Computed values

* 4H-silicon carbide, Hf_{Si}, 4H stacking, uncharged defect on the k site of the Si sublattice, mean over directions: HSE06 (partly with r²SCAN force constants) + T-matrix and Boltzmann transport (remark: the same calculation in r2SCAN missed its lab check; from a small supercell, whose images affect the defect strongly) n_defect for a 10% reduction in κL at 300 K 9.7e+17 cm^-3, n_defect for a 50% reduction in κL at 300 K 2.7e+19 cm^-3